DFT results

Compound; Symmetry; Case; measured; Theory; Result
Fe2 Mn1 Ni6 Pd3; Pm, monoclinic; +0.75% uniaxial strain parallel to [001]; -; DFT (PBEsol); "lattice constant a 5.143 Å; lattice parameter b 3.604 Å; lattice parameter c 8.157 Å; D_calc 9.721 g/cm^3; average nearest-neighbor distance 2.493 Å; minimum distance from Pd to its nearest neighbors 2.501 Å"
Bi1 Na1; P4/mmm, tetragonal; at 0.5 GPa; "Bi1 Na1 (Bi1 Na1 type, P4/mmm) at ambient pressure: a = 3.47, c = 4.81 Å; Bi1 Na1 (P4/mmm) at ambient pressure: density = 6.65 g/cm³ (X-ray)"; DFT (PBEsol); "lattice constant a 3.386 Å; lattice parameter c 4.774 Å; D_calc 7.037 g/cm^3; average nearest-neighbor distance 3.381 Å; minimum distance from Na to its nearest neighbors 3.381 Å; first-shell Na bond distance (max.) 3.386 Å"
spinel MgRh2O4; -; (111) biaxial strain, ε = -1%; unstrained MgRh2O4 (spinel, Fd-3m): a = 8.53 Å; DFT (PBEsol); "lattice constant a 8.499 Å; D_calc 6.367 g/cm^3; average nearest-neighbor distance 2.008 Å; minimum distance from Mg to its nearest neighbors 1.993 Å; first-shell Mg bond distance (max.) 2.006 Å; relative change in the (111) interplanar spacing 1.103 %"
WCr22C6; Fm-3m; -; -; DFT (PBE); lattice constant a 10.60 Å
C15 CaPd2; Fd-3m; -; a = 7.652 Å (C15); DFT (PBEsol); "lattice constant a 7.607 Å; D_calc 7.633 g/cm^3; average nearest-neighbor distance 2.844 Å"
Pt2Bi; P4/nmm; -; -; DFT (PBE); "lattice constant a 4.016 Å; lattice parameter c 7.460 Å; D_calc 16.54 g/cm^3; average nearest-neighbor distance 2.830 Å; minimum distance from Pt to its nearest neighbors 2.791 Å; first-shell Pt bond distance (max.) 2.951 Å"
Mn1 Ni9 Si2; P4/mmm, tetragonal; -; -; DFT (PBE); "lattice constant a 3.524 Å; lattice parameter c 10.50 Å"
Mg2 S1 Se1; P-4m2, tetragonal; -; -; DFT (PBEsol); "lattice constant a 4.099 Å; lattice parameter c 5.784 Å; D_calc 2.728 g/cm^3; average nearest-neighbor distance 2.487 Å; minimum distance from Se to its nearest neighbors 2.553 Å; first-shell Se bond distance (max.) 2.553 Å"
C3 Sn1; P-4m2, tetragonal; -1.6% uniaxial strain parallel to [001]; -; DFT (PBE); "lattice constant a 2.996 Å; lattice parameter c 4.591 Å; D_calc 6.237 g/cm^3; average nearest-neighbor distance 1.806 Å; minimum distance from Sn to its nearest neighbors 2.104 Å; first-shell Sn bond distance (max.) 2.104 Å"
Mg4 O7 Zn3; R3m, rhombohedral; at 2 GPa; -; DFT (PBE); "lattice constant a 3.021 Å; lattice parameter c 51.70 Å; D_calc 4.942 g/cm^3; average nearest-neighbor distance 2.125 Å; minimum distance from O to its nearest neighbors 2.109 Å; first-shell O bond distance (max.) 2.161 Å"
Al3 C5 Hf3; P6_3/mmc, hexagonal; -; -; r2SCAN meta-GGA; "lattice constant a 3.314 Å; lattice parameter c 27.35 Å; D_calc 8.636 g/cm^3; average nearest-neighbor distance 2.123 Å; minimum distance from C to its nearest neighbors 1.913 Å; first-shell C bond distance (max.) 2.347 Å"
wurtzite GaN; P63mc; -0.75% biaxial strain in the (0001) plane; "unstrained GaN (hexagonal, P63mc): density = 6.1 g/cm³ (293 K); unstrained GaN (α, P63mc): a = 3.189, c = 5.184 Å"; DFT (PBE); "lattice constant a 3.194 Å; lattice parameter c 5.261 Å; D_calc 5.982 g/cm^3; average nearest-neighbor distance 1.958 Å; minimum distance from Ga to its nearest neighbors 1.958 Å; first-shell Ga bond distance (max.) 1.973 Å"